Bi1 Ga1 Mg6 [Amm2] / r2SCAN meta-GGA / shear modulus μ 14.0 GPa / E-modulus 37.9 GPa / Poisson ratio 0.35 / D_calc 3.90 g/cm3 / modulus of hydrostatic compression 43.1 GPa / elastic anisotropy (universal index) 0.55
B2 Co2 Ho1 [I4/mmm] / r2SCAN meta-GGA / shear modulus μ 118 GPa / E-modulus 284 GPa / Poisson ratio 0.20 / D_calc 8.79 g/cm3 / modulus of hydrostatic compression 151 GPa / elastic anisotropy (universal index) 0.39
Al3 Pt4 Sr2 Zn1 [P-4m2] / r2SCAN meta-GGA / shear modulus μ 18.1 GPa / E-modulus 51.4 GPa / Poisson ratio 0.42 / D_calc 9.30 g/cm3 / modulus of hydrostatic compression 104 GPa / elastic anisotropy (universal index) 12
B33 ZrAl / r2SCAN meta-GGA / shear modulus μ 74.5 GPa / E-modulus 184 GPa / Poisson ratio 0.23 / D_calc 5.00 g/cm3 / modulus of hydrostatic compression 114 GPa / elastic anisotropy (universal index) 0.75; vs expt.: density 5.02 g/cm³ (X-ray density, Guinier X-ray diffraction)
Mg4 Si2 Sr1 [P4_2/mnm] / r2SCAN meta-GGA / shear modulus μ 35.8 GPa / E-modulus 87.0 GPa / Poisson ratio 0.22 / D_calc 2.53 g/cm3 / modulus of hydrostatic compression 50.8 GPa / elastic anisotropy (universal index) 0.11
Ge2 Mn2 Sm1 [I4/mmm] / r2SCAN meta-GGA / shear modulus μ 54.6 GPa / E-modulus 135 GPa / Poisson ratio 0.23 / D_calc 7.25 g/cm3 / modulus of hydrostatic compression 84.3 GPa / elastic anisotropy (universal index) 0.00
In3 Ru2 Sc3 [P-62m] / r2SCAN meta-GGA / shear modulus μ 42.2 GPa / E-modulus 111 GPa / Poisson ratio 0.32 / D_calc 7.18 g/cm3 / modulus of hydrostatic compression 99.8 GPa / elastic anisotropy (universal index) 0.04
cobaltaustinite (CaCo(AsO4)(OH)) / r2SCAN+U / shear modulus μ 49.4 GPa / E-modulus 127 GPa / Poisson ratio 0.29 / D_calc 4.24 g/cm3 / modulus of hydrostatic compression 97.6 GPa / elastic anisotropy (universal index) 0.11; vs expt.: density 4.24 g/cm³ (cobaltaustinite, calculated from X-ray cell)
tetragonal silver indium selenide / r2SCAN+rVV10 / shear modulus μ 12.2 GPa / E-modulus 34.1 GPa / Poisson ratio 0.39 / D_calc 5.72 g/cm3 / modulus of hydrostatic compression 53.8 GPa / elastic anisotropy (universal index) 1.0; vs expt.: density 5.81 g/cm³ (chalcopyrite, X-ray), bulk modulus 42 GPa (chalcopyrite)
Pd6ZnIn5 [Immm] / r2SCAN meta-GGA / shear modulus μ 34.8 GPa / E-modulus 96.0 GPa / Poisson ratio 0.38 / D_calc 10.5 g/cm3 / modulus of hydrostatic compression 135 GPa / elastic anisotropy (universal index) 2.0
C15 LuRh2 [Fd-3m] / r2SCAN meta-GGA / shear modulus μ 74.3 GPa / E-modulus 196 GPa / Poisson ratio 0.32 / D_calc 12.4 g/cm3 / modulus of hydrostatic compression 179 GPa / elastic anisotropy (universal index) 0.34
Al6 Ba2 Pd1 Zn1 [R-3m] / r2SCAN meta-GGA / shear modulus μ 34.0 GPa / E-modulus 85.5 GPa / Poisson ratio 0.26 / D_calc 4.30 g/cm3 / modulus of hydrostatic compression 58.1 GPa / elastic anisotropy (universal index) 0.74